Computed values

According to r2SCAN+SOC, Cu2SiSe3 (space group Imm2) has a DOS near E$_F$ (about ±0.4 eV) of 0.115 states/eV per atom. According to DFT (PBEsol), orthorhombic Ti$_{11}$PbAu$_4$ (space group No. 71) (close pair) has a DOS near E$_F$ (about ±0.4 eV) of 1.065 states/eV per atom. At the HSE06 hybrid DFT level, Ti2Rh5Si (space group Pbam) shows a DOS near E$_F$ (about ±0.4 eV) of 0.296 states/eV per atom. According to r2SCAN+SOC, the point defect Ti$_{Ta}$ (site 3 of 3) in rhombohedral ordered Ta$_{0.75}$Nb$_{0.25}$C (space group No. 166) (5.56% Ti) has a DOS near E$_F$ (about ±0.4 eV) of 0.317 states/eV per atom. According to BEEF-vdW, the point defect Ba$_{La}$ in orthorhombic La$_2$Ni$_2$Au (space group No. 65) (8.33% Ba) has a DOS near E$_F$ (about ±0.4 eV) of 0.777 states/eV per atom. According to DFT (PBEsol), the point defect As$_{P}$ in orthorhombic Mo$_5$B$_2$P (space group No. 69) (1 in 4) has a DOS near E$_F$ (about ±0.4 eV) of 0.648 states/eV per atom. According to DFT (PBEsol), the point defect N$_{C}$ in rhombohedral Ti$_2$GaC (space group No. 160) (1 in 7) has a DOS near E$_F$ (about ±0.4 eV) of 0.406 states/eV per atom. According to DFT (PBEsol), the point defect Sb$_{Au}$ in cubic Ti$_3$AuH$_3$ (space group No. 223) (1 in 4) has a DOS near E$_F$ (about ±0.4 eV) of 0.559 states/eV per atom. According to DFT (PBEsol), monoclinic LuAg$_5$ (space group No. 12) has a DOS near E$_F$ (about ±0.4 eV) of 0.384 states/eV per atom. At the optB88-vdW level, the point defect Lu$_{Sc}$ in cubic ScIrRh$_6$ (space group No. 225) (1 in 4) shows a DOS near E$_F$ (about ±0.4 eV) of 0.933 states/eV per atom. According to HSE06 hybrid DFT, Ag4Au4Ga2Sb (space group C2/m) (remark: doubtful: the k-mesh, or the interpolation on it, may be too coarse) has a DOS near E$_F$ (about ±0.4 eV) of 0.244 states/eV per atom. According to optB88-vdW, the point defect Cd$_{In}$ (2-fold site) in monoclinic In$_2$SnBi$_2$ (space group No. 12) (1 in 12) (remark: doubtful) has a DOS near E$_F$ (about ±0.4 eV) of 0.453 states/eV per atom. According to r2SCAN+D3(BJ), the point defect Nb$_{Hf}$ (3-fold site) in hexagonal Hf$_3$C$_2$Si (space group No. 194) (1 in 18) has a DOS near E$_F$ (about ±0.4 eV) of 0.267 states/eV per atom. At the rVV10 level, Cl substituting for S (site 2 of 4) in SnW2MoS8 (space group P-6m2) (1 in 24) shows a DOS near E$_F$ (about ±0.4 eV) of 0.282 states/eV per atom. According to HISS, tetragonal Ta$_8$V$_3$Mo (space group No. 107) has a DOS near E$_F$ (about ±0.4 eV) of 0.829 states/eV per atom and an enthalpy of mixing ΔH$_{mix}$ from the P4/mmm end members Ta$_2$Mo and Ta$_2$V of -7.264 meV per atom. At the r2SCAN meta-GGA level, the point defect Si$_{P}$ (site 1 of 3) in monoclinic In$_7$N$_3$P$_3$As (space group No. 8) (1 in 6) shows a DOS near E$_F$ (about ±0.4 eV) of 0.090 states/eV per atom.